DFT results

the aqueous cleavage of the Si-N bond of SiF3-NHSiH3 (a cluster model of silicon nitride) by HF2⁻, 1 further explicit water, etchant at 1 mol/L, associative path
functional: ωB97M-V/SMD//B3LYP-D4
remark: this method missed its lab check; with so few waters the separated reactants lie too high, so the etchant seems too reactive
ΔG of the reactant complex vs. separated reactants (25 °C): 19.9 kJ/mol
relative Gibbs energy of intermediate 1 (adduct, 25 °C, separated reactants = 0): -26.7 kJ/mol
Gibbs free energy of TS2 (Si–O bond formation and 2 H transfers) relative to the separated reactants at 25 °C: 7.9 kJ/mol
ΔG of the second intermediate vs. separated reactants (adduct, 25 °C): -53.7 kJ/mol
ΔG(separated reactants → Si-N cleavage TS3) at 25 °C: -29.0 kJ/mol
Gibbs free energy change from the separated reactants to the product complex at 25 °C: -66.7 kJ/mol

cleavage of the Ti–O bond by HF in water for the Ti(OH)3-OTi(OH)3 cluster model of TiO2, no extra explicit H2O, [etchant] = 1 M, pathway where the new group coordinates to the metal first
functional: r²SCAN-D4/SMD//B3LYP-D4
remark: this method missed its lab check; includes the metal's uptake of water; the metal may hold too few waters; forms with a further bridge, which can be much lower, were left out
ΔG of the reactant complex vs. separated reactants (25 °C): -14.1 kJ/mol
relative Gibbs energy of TS1 (Ti-F bond forming and H transfer, 25 °C, separated reactants taken as zero): -10.7 kJ/mol
Gibbs free energy of the first intermediate (bond intact, new non-water ligand on the metal) relative to the separated reactants at 25 °C: -51.5 kJ/mol
TS2 free energy vs. free reactants (2 H transfers, 25 °C): 12.4 kJ/mol
G_rel of intermediate 2 after coordination of a new non-water ligand to the metal and before bond cleavage (25 °C, reference: separated reactants): -18.0 kJ/mol
ΔG(separated reactants → Ti-O cleavage TS3) at 25 °C: -8.5 kJ/mol

Si–N bond cleavage by aqueous HF2⁻ in the silicon nitride cluster model SiF3-N(SiH3)2, no additional explicit H2O molecules, 1 mol/L etchant, associative route
functional: ωB97M-V/C-PCM//B3LYP-D4
remark: this method missed its lab check; with so few waters the separated reactants lie too high, so the etchant seems too reactive
ΔG of the reactant complex vs. separated reactants (25 °C): 28.7 kJ/mol
relative Gibbs energy of intermediate 1 (adduct, 25 °C, separated reactants = 0): -34.1 kJ/mol
Gibbs energy change from the separated reactants to transition state 2 (formation of the Si–F bond accompanied by hydrogen transfer) at 25 °C: 20.5 kJ/mol
ΔG of the second intermediate vs. separated reactants (adduct, 25 °C): -77.7 kJ/mol
ΔG(separated reactants → Si-N cleavage TS3) at 25 °C: -69.1 kJ/mol
Gibbs free energy change from the separated reactants to the product complex at 25 °C: -81.5 kJ/mol

the aqueous oxidation of the Si-Si bond of SiH3-SiH3 (a cluster model of silicon) by H2O2 with HCl, 3 further explicit waters, etchant at 1 mol/L, its parts already together, multistep oxidation
functional: PBE0-D3(BJ)/SMD//B3LYP-D4
remark: this method missed its lab check
ΔG of the reactant complex vs. separated reactants (25 °C): 31.9 kJ/mol
Gibbs energy of the addition intermediate at 25 °C measured from the isolated reactants: 134.2 kJ/mol
Gibbs free energy change from the separated reactants to the product complex at 25 °C: -454.5 kJ/mol

acid-assisted hydrolytic rupture of the Si–Br bond in Si(SiH3)3–Br (a cluster mimicking halogen-etched silicon) by the H3O⁺ ion in aqueous media, etchant 1 mol dm⁻³, 1 additional explicit solvent water, associative mechanism
functional: PBE0-D3(BJ)/SMD//B3LYP-D4
remark: this method missed its lab check; with so few waters the separated reactants lie too high, so the etchant seems too reactive
ΔG of the reactant complex vs. separated reactants (25 °C): 37.7 kJ/mol
Gibbs energy of the addition intermediate at 25 °C measured from the isolated reactants: 84.6 kJ/mol
Gibbs free energy change from the separated reactants to the product complex at 25 °C: 88.4 kJ/mol

Si(OSiH3)2(SiH3)-H + H2O (aq, H3PO4-assisted), Si-H bond cleavage (native oxide of Si cluster), 1 M etchant, 3 more waters treated explicitly, associative channel
functional: PBE0-D3(BJ)/SMD//B3LYP-D4
remark: this method missed its lab check
ΔG of the reactant complex vs. separated reactants (25 °C): 26.1 kJ/mol
Gibbs free energy of the first transition state (Si-O bond formation and 2 H transfers) relative to the separated reactants at 25 °C: 83.6 kJ/mol
Gibbs energy of the addition intermediate at 25 °C measured from the isolated reactants: 64.7 kJ/mol
ΔG(separated reactants → TS2) for Si–H bond cleavage with transfer of H at 25 °C: 91.6 kJ/mol
Gibbs free energy change from the separated reactants to the product complex at 25 °C: -47.9 kJ/mol

aqueous cleavage of the Ga-O bond of Ga(OH)2(H2O)-OIn(OH)2(H2O) (a cluster model of an oxide of In, Ga, Zn or Sn, such as IGZO or ITO) by HF with H3O⁺, with 3 extra waters treated explicitly, 1 mol L⁻¹ preassembled etchant, metal first coordinates the incoming group
functional: ωB97M-V/SMD//B3LYP-D4
remark: this method missed its lab check; includes the metal's uptake of water; the metal may hold too few waters; forms with a further bridge, which can be much lower, were left out
ΔG of the reactant complex vs. separated reactants (25 °C): -118.0 kJ/mol
ΔG of TS1 for Ga-F bond formation at 25 °C with respect to the separate reactants: -94.1 kJ/mol
Gibbs free energy of the intermediate (bond intact, new non-water ligand on the metal) relative to the separated reactants at 25 °C: -120.5 kJ/mol
Gibbs energy of the Ga–O cleavage transition state (TS2) at 25 °C measured from the reactants at infinite separation: -91.4 kJ/mol
Gibbs free energy change from the separated reactants to the product complex at 25 °C: -111.7 kJ/mol

splitting of the Si–O linkage of SiF3-OSi(NH2)3 (a molecular model of silicon oxynitride) by a molecule of H3PO4 in aqueous media, 1 M etchant, 3 more waters treated explicitly, associative channel
functional: ωB97M-V/SMD//B3LYP-D4
remark: this method missed its lab check
ΔG of the reactant complex vs. separated reactants (25 °C): -3.2 kJ/mol
relative Gibbs energy of intermediate 1 (adduct, 25 °C, separated reactants = 0): -26.9 kJ/mol
ΔG(separated reactants → transition state 2) for forming the Si–O bond at 25 °C: -1.2 kJ/mol
ΔG of the second intermediate vs. separated reactants (adduct, 25 °C): -26.8 kJ/mol
ΔG‡ of TS3 (step with 2 H transfers) with respect to the separated reactants at 25 °C: -19.4 kJ/mol
Gibbs free energy change for forming the third intermediate (adduct) from the isolated reactants at 25 °C: -33.4 kJ/mol